Q: What does HSE06 ΔSCF on r²SCAN+rVV10 geometries give for a Si atom (in Cl4Si2; bonded to 3 Cl and Si) of the adsorbed product of the step O-H* + O-Si(SiCl3)Cl2* → (O)2Si(SiCl3)Cl* + HCl (earlier: Si2Cl6 binds at O-H and loses Cl as HCl; SiCl3 = trichlorosilyl) on Si(100)-2×1 surface saturated with H–Si–Si–OH dimers, all oriented the same way within a row (surface coverage 0.85 nm⁻²) (remark: its lab check passed, but had no case like this; the surface is metastable, as it has a lower form; the product may have lower forms)?
A: The core-level Si 2p3/2 binding energy (from the vacuum level of the adsorbate-free surface, calibrated to one measured line) is 107.53 eV and the core-level Si 2p3/2 binding-energy shift (relative to the substrate's own line) is 3.85 eV.